monoclinic BrGa2ITe2 (space group Cm, no. 8) by r²SCAN+rVV10 => b-axis electron effective mass 0.16 m_0, m_e* at 19° from c 0.75 m_0, electron effective mass m* along a direction tilted 19° from the reciprocal axis a* 3.6 m_0